DFT results

Crystal	Space group	Theory	Remark	Highest Γ-point phonon frequency [cm⁻¹]
Ag7 Sn1	Fm3̄m	GFN1-xTB (tight binding)	without LO-TO splitting	188